Simulation summary

| formula | symmetry | case | theory | remark | defect formation energy E^f for a mid-gap Fermi level [eV] |
|---|---|---|---|---|---|
| ordered GaSb0.5As0.5 | I-42d | As_Sb defect, at the defect's most favorable μ limit | r2SCAN+rVV10 with HSE06 band edges | - | 0.03 |
| HgBeTe2 | I-42d | Vac_Be defect, at the defect's most favorable μ limit | r2SCAN+rVV10 with HSE06 band edges | further charges may be stable | 0.01 |
| La3BeAlS7 | P63 | Vac_Al defect, at the defect's most favorable μ limit | r2SCAN with HSE06 band edges | further charges may be stable | -1.09 |
| NaCdAs | Pnma | Vac_Na defect, at the defect's most favorable μ limit | r2SCAN with HSE06 band edges | - | 0.55 |